Computed values

(100) cristobalite-type boron arsenate surface | r2SCAN+rVV10 | surface energy 0.82 J/m²
(110) Sc₃Ti₅Ni₈ surface (Pm-3m, no. 221), without spin polarization | r²SCAN | surface energy 1.52 J/m²
(02-21) Mn₃PdF₈ surface (R-3, no. 148) | r²SCAN | surface energy 0.62 J/m²
(111) NbMnFeAl surface (F-43m, no. 216) | r²SCAN | surface energy 2.24 J/m²